Calculated properties

Crystal & Symmetry & Theory & Result \\
\hline
orthorhombic lead copper oxide PbCu2O3 & Pmmn & DFT-PBEsol & mass density 7.642 g/cm3; average nearest-neighbour interatomic distance 1.962 Å; lattice parameter along the a axis 3.954 Å; b-axis length 11.08 Å; unit cell dimension c 3.793 Å; average Pb-site bond length (8 nearest neighbors) 2.731 Å \\
orthorhombic Sn4C3O & Cmmm & DFT-r2SCAN & volume per atom 14.0 Å³ per atom \\